Simulation summary

Calculations on wet-chemical Si-H bond oxidation by aqueous H2O2 in a Si(SiH3)3-H cluster representing silicon (4 additional H2O treated explicitly, etchant at 1 mol dm⁻³, oxidation in one elementary step as an alternative to the lowest route found) with ωB97M-V/C-PCM//B3LYP-D4 (remark: this method missed its lab check) yield a ΔG‡ at 25 °C (maximum rise in G from the reactants or any prior minimum) of 151.9 kJ/mol.